According to r²SCAN, tetragonal Hf₂Cu₂SnSiP₂ in P4̄m2, no. 115 has an average volume per atom of 16 Å³/atom.
At the HSE06 level, monoclinic Na₂Cu₂ZrS₄ in C2/m, no. 12 shows an average volume per atom of 19 Å³/atom.
At the SevenNet-l3i5 (machine-learned potential) level, AgCu6Ge in Amm2 shows an average volume per atom of 13 Å³/atom.
At the PBEsol level, monoclinic Pb₈Cd₂Te₃SSe₆ in Pm, no. 6 shows an average volume per atom of 28 Å³/atom.
At the PBEsol level, tetragonal Fe₃Ni₃Pt in I4mm, no. 107 shows an average volume per atom of 12 Å³/atom.
According to r²SCAN, HfAgGe2 in P4/nmm has an average volume per atom of 18 Å³/atom.
According to PBEsol, Co4Pd3Pt2Ni4 in Cm has an average volume per atom of 12 Å³/atom.
At the r²SCAN level, monoclinic HfV₅ in P2/m, no. 10 shows an average volume per atom of 15 Å³/atom.
At the rev-vdW-DF2 level, monoclinic Sc₈Se₆TeS₅ in P2/m, no. 10 shows an average volume per atom of 23 Å³/atom.
According to PBEsol, monoclinic KLiZnTe₂ in C2/m, no. 12 has an average volume per atom of 29 Å³/atom.
At the PBEsol level, monoclinic La₄SeS₃O₄ in Cm, no. 8 shows an average volume per atom of 19 Å³/atom.
At the r²SCAN level, orthorhombic Ti₃VRu₂Si₄ in Amm2, no. 38 shows an average volume per atom of 14 Å³/atom.